reaction Ir(MeCp)(cod)* → Ir(cyclo[C(CH2)CHCHCHCH])(cod)* + H* on Ir(211) precovered with 1.1 (MeCp) per nm², 1.82 nm² cell, cod: 1,5-cyclooctadiene; harmonic transition-state theory on r2SCAN+rVV10//rev-vdW-DF2 (remark: the same calculation in rev-vdW-DF2 missed its lab check on clean surfaces' barriers; may be too fast, as any rise to the separated fragments isn't counted); log10 of the probability of reaction per impinging gas molecule at 300 °C, provided the layer does not block it 0.0
initially bare Au(100), after adsorbing 0.7 F per nm², 1.34 nm² cell; rev-vdW-DF2//r2SCAN+rVV10 (remark: r2SCAN+rVV10 missed its lab check on level shifts); E_vac − EF 5.58 eV; ΔΦ relative to the unmodified surface 0.27 eV
subsurface chlorine occupying an interstitial position in Si-terminated PtSi(011), axes b < a < c, 1.3 Cl atoms/nm², most stable site 2.37 to 4.73 Å deep; RPBE on rescaled rev-vdW-DF2 geometries (remark: the same calculation in rev-vdW-DF2 missed its lab check on pure metals; metastable, as a structure with a displaced host atom lies lower); formation energy of absorbed chlorine from HCl(g) with ½ H2(g) as byproduct (negative means exothermic) 5.42 eV; energy relative to adsorbed Cl 6.68 eV
W_Ga defect near the interface between amorphous HfO2 and the amorphous InGa3Zn2O8 beneath it, a-InGa3Zn2O8 side, 0.9 Å from interface 2, site with 4 O nearest neighbors; HSE06 (remark: one site in one model; one charge is only metastable; the glass itself may hold the carrier; includes a wider rearrangement of the stack); ε(+2/+1) − E_VBM, a-InGa3Zn2O8 3.65 eV; E_CBM(a-InGa3Zn2O8) − ε(+2/+1) -0.79 eV; ε(+2/+1) − E_VBM, a-HfO2 3.56 eV; E_CBM(a-HfO2) − ε(+2/+1) 1.99 eV; ε(+2/0) − E_VBM, a-InGa3Zn2O8 3.46 eV; E_CBM(a-InGa3Zn2O8) − ε(+2/0) -0.60 eV